Simulation summary

L12 AgPt₃ (space group Pm-3m), -1% uniaxial strain along [110] | r²SCAN | mean Fermi velocity ⟨vF⟩ 4.375 10⁵ m/s | strain energy Es 0.918 meV per atom | σ_uniaxial (tensile > 0) -1.932 GPa
AlGa₂N₂P (space group P3m1), +2% biaxial strain in the (11-20) plane | r²SCAN | average volume per atom 14.2 Å³ per atom
Ga₃InAs₂Sb₂ (space group R3m) | PBEsol | lowest zone-center optical phonon frequency (negative if imaginary) 29.12 cm^-1
HfCl₂IBr (space group Pc) | GAM | CBM effective mass 2.28 m0
Ti₃ZrF₈ (space group R3m) | RPA@r2SCAN | formation enthalpy -2.91 eV/atom
AlRu₂ (space group P-3m1) | HISS (remark: not the ground state) | magnetization M 0.34 Bohr magnetons per atom
AgCu₂B (space group R3m) | PBEsol (remark: without LO-TO splitting) | top zone-centre optical mode 546 cm^-1
Mg3Cd3Se5Te (space group P3m1), -2.4% uniaxial strain along [0001] | r²SCAN | lowest zone-center optical phonon frequency (negative if imaginary) 21.69 cm^-1
Al₄Ba (space group I4/mmm) | PET-OMAD-S (machine-learned potential) | formation enthalpy -0.22 eV/atom [measured: formation enthalpy = -28 kcal/mol (298 K)]
NiCoZr₂ (space group P2₁/m), +1% biaxial strain in the (001) plane | r2SCAN+rVV10 | theoretical energy gap 0.00 eV
La5Te (space group P4/mmm) | PET-OMat-S (machine-learned potential) | average volume per atom 35.7 Å³ per atom
TaLi₂NaO₄ (space group C2/m) | r²SCAN (remark: doubtful: two programs disagree under PBEsol) | length of lattice vector a 10.53 Å | average bond length from Li to its 6 closest atoms 2.208 Å
Hg₂CdTe₃ (space group I-4m2) | SOGGA | formation enthalpy -0.19 eV/atom
MoZn₃N₄ (space group Pmn2₁), -1% biaxial strain in the (001) plane | r²SCAN | static εr 13.6
Ca3Sn2PbTe6 (space group C2/m) | PET-OMat-S (machine-learned potential) | modulus of rigidity (Hill average) 21.43 GPa | aggregate Young's modulus Y (VRH) 54.33 GPa | maximum zone-centre phonon frequency ω_max of the modelled cell 151.8 cm^-1 | mixing enthalpy with respect to P4/mmm CaSnTe₂ and P4/mmm CaPbTe₂ -0.582 meV per atom | ν (Hill average) 0.268 | aggregate compressional wave velocity VP 3.499 km s⁻¹
AlInPt₂Mg₄ (space group P-6m2) | PET-OMAD-S (machine-learned potential) | average volume per atom 18.5 Å³ per atom
TiKCsF₆ (space group P312) | WC | theoretical min. direct gap 5.114 eV
zinc-blende MgSe (space group F-43m), +0.75% biaxial strain in the (111) plane | DD-r2SCANH | theoretical min. direct gap 4.369 eV [measured: unstrained MgSe (zinc blende, F-43m): band gap = 4.05 eV (300 K)]
Al₅Cu₂ (space group C2/m) | r²SCAN | bulk resistivity at room temperature 5.1 μΩ·cm
SnPb₂S₂Te (space group P-3m1), -1.2% uniaxial strain along [0001] | PET-OMAD-S (machine-learned potential) | average volume per atom 27.3 Å³ per atom
In₂Co (space group P4/mmm) | r²SCAN | near-Fermi-level density of states (DOS, window half-width ≈ 0.2 eV) 0.629 states/eV per atom | mean Fermi velocity ⟨vF⟩ 5.127 10⁵ m/s
Cs2HOCl (space group P21/m), on the lattice of Rb2HOCl | r²SCAN | theoretical energy gap 4.51 eV
Cs₂SiS₃ (space group C2/m) | PBEsol | mean electronic dielectric constant ε∞ 3.628 | isotropically averaged refractive index n(λ → ∞) 1.905
CuHg2GaSe3S (space group Cm) | r²SCAN | average bond length from Se to its 4 closest atoms 2.553 Å